Computed values

Task: estimate the DFT (r2SCAN) result for Ca13Al14 (C2/m).
Answer: magnetization M 0.0 μ_B/atom

Q: What does DFT (r2SCAN) give for Ni13Pd4PtIn6N4 (Pmm2)?
A: The ρ_calc is 10.08 g/cc, the decomposition energy (negative if stable) is 37 meV per atom, the cohesion energy is 4.35 eV atom⁻¹ and the electronic DOS g(EF) is 0.44 per eV per atom.

Task: estimate the DFT (r2SCAN) result for Rb2LiAlF6 (Fm-3m).
Answer: shear modulus G 18.1 GPa and Young's modulus 48.6 GPa

Task: estimate the DFT (r2SCAN) result for NaRhSi2O6 (C2/c).
Answer: shear modulus G 72 GPa and Young's modulus 183 GPa

Task: estimate the r²SCAN+rVV10, against HSE06's band edges result for Zr_Ta in TaOBr3 (P42/mnm).
Answer: dopant acceptor ionization energy EA − EV 0.78 eV and ionization energy of the deepest defect level, measured from the nearer band edge 0.78 eV

Q: What does hybrid DFT (HSE06) give for CaMg9Si10As20 (I-4)?
A: The calculated energy band gap is 1.8 eV.

Task: estimate the HSEsol result for AgMg2GaSe4 (I-42m).
Answer: magnetization M 0.0 μ_B/atom

Task: estimate the r²SCAN+rVV10 result for In2GaAl14Sb17 (Cm).
Answer: shear modulus G 31 GPa and Young's modulus 78 GPa

Q: What does DFT (r2SCAN) give for Ca3N2 (C2/m)?
A: The heat of formation is -0.9 eV atom⁻¹.
Experiment gives Ca3N2 (Ia-3) a formation enthalpy of -439.3 kJ/mol (single crystal, 298 K).

Q: What does DFT-PBEsol give for La16Ti15ReGe16 (I-42m)?
A: The magnetization M is 0.0 μ_B/atom.

Task: estimate the r²SCAN+rVV10 result for PbAu7TcSb7F48 (P1).
Answer: shear modulus G 7 GPa and Young's modulus 20 GPa

Task: estimate the DFT (r2SCAN) result for H_i in Sc2TiC2 (P-3m1).
Answer: binding energy of a single interstitial H atom 1.12 eV, effective volume of one added hydrogen atom -2.9 Å^3 and H-induced change in net cell magnetic moment (one atom added) -0.97 Bohr magnetons

Task: estimate the G0W0 with spin-orbit coupling result for Te7O6F30 (P-1).
Answer: calculated energy band gap 6.5 eV

Task: estimate the DFT (r2SCAN) result for TiW2B4 (Pmma).
Answer: magnetization M 0.0 μ_B/atom

Q: What does DFT (r2SCAN) give for Ti5PbC4 (P63/mmc)?
A: The magnetization M is 0.0 μ_B/atom.

Q: What does DFT (r2SCAN) give for Vac_O⁰ in Ba6La3Cu6Ta3O25 (Cmmm) (O-rich regime)?
A: The E_f is 0.3 eV.

Task: estimate the r²SCAN+rVV10 result for K4PdPtAs4 (C2/m).
Answer: mean atomic volume 27 Å³ per atom

Task: estimate the HSE06+D3 result for CsGaBr3 (Fm-3m).
Answer: mean atomic volume 32 Å³ per atom

Q: What does DFT (r2SCAN) give for Na4PbMgIn2Se2S6 (P2/m)?
A: The shear modulus G is 29 GPa and the Young's modulus is 73 GPa.

Q: What does DFT (r2SCAN) give for AgSbO3 (Fd-3m) (elements: metals)?
A: The minimum site-exchange energy of two unlike atoms is 4.95 eV.

Q: What does DFT (r2SCAN) give for BaSc2Te4 (Pnma)?
A: The shear modulus G is 26 GPa and the Young's modulus is 65 GPa.

Task: estimate the DFT (r2SCAN) result for AgAl3As2S2 (P-4m2).
Answer: shear modulus G 30 GPa and Young's modulus 78 GPa

Q: What does DFT (r2SCAN) give for Ti2BO (R-3m)?
A: The shear modulus G is 153 GPa and the Young's modulus is 374 GPa.

Task: estimate the DFT (r2SCAN) result for GaTaF6 (P1).
Answer: ρ_calc 4.77 g/cc, decomposition energy (negative if stable) 29 meV per atom and cohesion energy 5.06 eV atom⁻¹

Task: estimate the r²SCAN+rVV10 result for NaLiZnGa2Te5 (P212121).
Answer: mean atomic volume 29 Å³ per atom

Q: What does r²SCAN+rVV10 give for CsCuCd2Ga6Sn8Te8 (R-3m)?
A: The magnetization M is 0.0 μ_B/atom.

Q: What does r²SCAN+rVV10 give for the (10-11) face of ordered CdTe0.8Se0.2 (P3m1) (remark: perhaps lowered by a distortion)?
A: The surface energy σ is 0.4 J/m^2.

Q: What does DFT (r2SCAN) give for Sc6Al4N3 (Cmcm)?
A: The ρ_calc is 3.46 g/cc, the decomposition energy (negative if stable) is 109 meV per atom, the cohesion energy is 5.25 eV atom⁻¹ and the electronic DOS g(EF) is 0.40 per eV per atom.

Task: estimate the optB86b-vdW result for Si2Se3 (R-3).
Answer: sliding energy barrier 1.15 meV Å⁻²

Task: estimate the the study of doping limits (r²SCAN+rVV10, against HSE06's band edges) result for GeSb2Se4 (R3m).
Answer: E_CBM − E_pin for n-type doping 0.47 eV and p-type dopability limit above the valence band edge 0.07 eV

Q: What does DFT (r2SCAN) give for Hf3Zr3Os4Tl3 (I4mm)?
A: The ρ_calc is 14.05 g/cc, the decomposition energy (negative if stable) is 95 meV per atom, the cohesion energy is 6.17 eV atom⁻¹ and the electronic DOS g(EF) is 0.36 per eV per atom.

Task: estimate the DFT (r2SCAN) result for the (001) surface of Y3As2O (P4/nmm).
Answer: WF 3.6 eV